Calculated properties

ScAlN2 (space group P3m1) | MACE-MPA-0 (machine-learned potential) | volume: 12 A^3/atom